We ran DFT-HSE06 on orthorhombic CoCa2O4 (Pnma, No. 62) and found that its enthalpy of formation is -2.20 eV per atom.
We ran r2SCAN+U on orthorhombic Fe2BiLiO6 (Fdd2, No. 43) and found that its computed smallest valence-to-conduction band separation at the same k-point is 0.71 eV.
We ran DFT-r2SCAN on MnSO4 (Cmcm) and found that its magnetic moment per atom is 0.00 μB/atom.
We ran r2SCAN+rVV10 on rhombohedral PdZnF6 (R-3, No. 148) and found that its computed VBM–CBM gap is 2.20 eV.